Bi3GaS6 (Cmc21), S vacancy, site 8b at 0.16 0.03 0.29, in the growth that favours it most / r2SCAN+rVV10 with HSE06 band edges (remark: further charges may be stable) / formation energy with Fermi level at valence band top (charge +2): -1.96 eV / formation energy with Fermi level at valence band top (charge 0): 1.22 eV